DFT results

Crystal  Case  Method  Remark  Result
*OSiO → *SiO + *O on C54-TiSi₂(111) (Si-terminated)  -  r2SCAN+rVV10//rev-vdW-DF2  the same calculation in rev-vdW-DF2 missed its lab check; the surface itself rearranges  reaction barrier measured from the adsorbed reactant 0.61 eV
Ru(C₂H₅)Cl(CO)₃* dissociation to Ru(C₂H₄)Cl(CO)₃* + H* at the (0001) surface of ruthenium  -  RPBE//rev-vdW-DF2  a ligand is bound by another atom than usual; further bonds break past the saddle  reaction barrier measured from the adsorbed reactant 1.34 eV
AlClF₂(ads) → AlF₂(ads) + Cl(ads) on Al-terminated Al₃Ta(110)  -  r2SCAN+rVV10//rev-vdW-DF2  the same calculation in rev-vdW-DF2 missed its lab check  reaction barrier measured from the adsorbed reactant 0.90 eV; transition-state level on the energy profile, with the gas-phase reactant as zero -1.80 eV
reaction cyclo[C(CH3)(O)CHCHCHCH]* → (MeCp)* + O* on Ir(111)  -  rev-vdW-DF2  this method missed its lab check  reaction barrier measured from the adsorbed reactant 0.90 eV
surface dissociation step CH₄* + * → CH₃* + H* on Al/Rh-terminated RhAl(110)  -  RPBE//rev-vdW-DF2  -  reaction barrier measured from the adsorbed reactant 1.10 eV; transition-state level on the energy profile, with the gas-phase reactant as zero 1.16 eV
RuH₂(PF₃)_ads → RuH(PF₃)_ads + H_ads step on the Ru/Si-terminated surface of CsCl-type RuSi(110)  -  r2SCAN+rVV10//rev-vdW-DF2  the same calculation in rev-vdW-DF2 missed its lab check  reaction barrier measured from the adsorbed reactant 0.59 eV
reaction Ti(C6H6)2* → Ti(cyclo[CCHCHCHCHCH])(C6H6)* + H* on Al-terminated Al3Ti(110)  -  rev-vdW-DF2  this method missed its lab check; the barrier may be too low, as DFT didn't follow the whole path  reaction barrier measured from the adsorbed reactant 0.73 eV; transition-state level on the energy profile, with the gas-phase reactant as zero -0.06 eV
the reaction Ru(CH3C(CH2)C(CH2)CH2)(CO)3* → Ru(CO)3* + CH3C(CH2)C(CH2)CH2* on Al-terminated RuAl(100)  -  optB88-vdW//rev-vdW-DF2  the same calculation in rev-vdW-DF2 missed its lab check  reaction barrier measured from the adsorbed reactant 0.01 eV
reaction Al(hfac)(CH3)* → Al(hfac)* + CH3* on Rh(211)  hfac: hexafluoroacetylacetonate  r2SCAN+rVV10//rev-vdW-DF2  the same calculation in rev-vdW-DF2 missed its lab check; the slab's lower magnetic state isn't used  reaction barrier measured from the adsorbed reactant 0.07 eV
MoO₂F* dissociation to MoO₂* + F* at the (111) surface of molybdenum  -  optB88-vdW//rev-vdW-DF2  the same calculation in rev-vdW-DF2 missed its lab check; the saddle has no imaginary mode on a rigid slab  reaction barrier measured from the adsorbed reactant 0.27 eV
the reaction CH3CCH2* → CH2CCH2* + H* on N-terminated ε-TaN(10-11)  -  RPBE//rev-vdW-DF2  -  reaction barrier measured from the adsorbed reactant 0.37 eV
surface reaction AlHBr₂* → AlHBr* + Br* on the Al-terminated γ-TiAl(110) surface  -  optB88-vdW//rev-vdW-DF2  the same calculation in rev-vdW-DF2 missed its lab check  reaction barrier measured from the adsorbed reactant 0.32 eV; transition-state level on the energy profile, with the gas-phase reactant as zero -1.76 eV
surface reaction SiH₃F* → SiH₂F* + H* on the Si-terminated IrSi(011) surface (axes b < a < c)  -  optB88-vdW//rev-vdW-DF2  the same calculation in rev-vdW-DF2 missed its lab check; it probably has a faster way to split; DFT didn't follow the whole path; the saddle is mainly another motion than the bond's breaking; the top lies below the separated reactants or products  reaction barrier measured from the adsorbed reactant -0.01 eV; transition-state level on the energy profile, with the gas-phase reactant as zero -0.31 eV
decomposition of NH₃* into NH₂* and H* over the Mo/Si-terminated (110) facet of MoSi₂ in its tetragonal phase  -  RPBE//rev-vdW-DF2  -  reaction barrier measured from the adsorbed reactant 1.64 eV; transition-state level on the energy profile, with the gas-phase reactant as zero 0.92 eV
the reaction CCCHCCHO* → CCCHCCO* + H* on Cu(111)  -  optB88-vdW//rev-vdW-DF2  the same calculation in rev-vdW-DF2 missed its lab check  reaction barrier measured from the adsorbed reactant 1.15 eV
elementary step SiN* → N* + Si* on the Ni-terminated (100) surface of δ-phase Ni₂Si in the b < a < c axis setting  -  RPBE//rev-vdW-DF2  -  reaction barrier measured from the adsorbed reactant 0.96 eV